Computed values

With r²SCAN molecular dynamics, we obtain for the O primary knock-on atom (PKA) in disilicon dinitride oxide (sinoite-type, a > b > c, coordinated by 2 Si, 200-atom cell, T = 0 K, initial velocity along [-0.18 0.26 1], 61° from a bond vector toward a neighbor, aimed to miss the N atom 2.5 Å ahead by 1.3 Å, one run at a recoil energy of 18.8 eV) a number of nitrogen vacancies remaining of 0.00, a number of oxygen vacancies remaining of 1, a number of silicon vacancies remaining of 0.00, a residual misplaced atom count (interstitial, shifted or anti-site) of 2, a like-atom replacement count of 0.00 and a final displacement of the primary knock-on atom of 2.3 Å.